Simulation summary

Formula; System; Theory; Remark; Isotropic part of the ⁸⁹Y hyperfine tensor [MHz]; A_dip(⁸⁹Y) (A∥ = A_iso + 2A_dip) [MHz]
cubic Y₂O₃; Cl replacing O, charge -1, spin 1, about C1 symmetry, nucleus: Y with 6 O at 2.23 to 2.38 Å, 3.47 Å from the atom with the most spin; hybrid DFT (HSE06); "hardly checked against measurements for such a metal; the orbital term is left out, and may be large; the isotropic part lacks core polarization"; -8.58; -1.25